First-principles data

| Crystal | Space group | System | Theory | Remark | Quadrupolar coupling constant of ⁹¹Zr [MHz] |
|---|---|---|---|---|---|
| monoclinic zirconia | - | platinum-for-zirconium substitution, charge +2, spin 1, about C1 symmetry, nucleus: Zr with 7 O at 2.06 to 2.26 Å, 4.33 Å from the atom with the most spin | r2SCAN on HSE06 geometries | not checked against measurements; a lower, rearranged state exists | -27.9 |
| HfZrO4 | Pc | Si on Hf's site next to a vacancy of O, polar orthorhombic phase, Hf and Zr in alternate (001) planes, charge +1, spin 1/2, on the O site with 2 Hf and 2 Zr at a mean 2.19 Å, about C1 symmetry, nucleus: Zr with 6 O at 2.06 to 2.27 Å, 3.4 Å from the atom with the most spin | DD-PBE0 on HSE06 geometries | not checked against measurements; this charge is never the stable one | 48.7 |